First-principles data

Calculations on AlBaGaSn2 (I-4m2, #119) with optB88-vdW (remark: doubtful: it includes the strain energy of another functional's geometry) yield a formation enthalpy of -0.3 eV per atom. Calculations on In4Sb3As (P3m1) with hybrid DFT (HSE06) (remark: doubtful: it includes the strain energy of another functional's geometry) yield a formation enthalpy of -0.2 eV per atom. Calculations on HfO8Si2Sn (Cmm2, #35) with DFT-PBEsol yield a formation enthalpy of -2.6 eV per atom. Calculations on Al2As2Bi3In3 (Imm2, #44) with vdW-DF3-opt1 yield a formation enthalpy of 0.0 eV per atom. With DFT (r2SCAN), we obtain for AlAs2In3Sb2 (P3m1, #156) a formation enthalpy of -0.3 eV per atom. Calculations on O16Se3Te5 (Pm, #6) with MACE-MPA-0+D3(BJ) (machine-learned potential) (remark: doubtful: it relaxed to a cell whose proportions differ from the given one's by over 8%) yield a formation enthalpy of -1.1 eV per atom. With DFT (r2SCAN), we obtain for InO3V (R-3, #148) a formation enthalpy of -2.2 eV per atom. Calculations on AlGaSb2 (Pmm2, #25) with DFT-PBEsol yield a formation enthalpy of -0.1 eV per atom. Calculations on AsLaNZn (R3m, #160) with DFT (r2SCAN) yield a formation enthalpy of -0.9 eV per atom. With DFT (r2SCAN), we obtain for CaMoN2 (P63/mmc) a formation enthalpy of -1.1 eV per atom. With DFT-PBEsol, we obtain for LaPt2Y (Amm2, #38) a formation enthalpy of -1.1 eV per atom. With DFT (r2SCAN), we obtain for CdCl6Cs2Sn (Fm-3m, #225) a formation enthalpy of -1.7 eV per atom.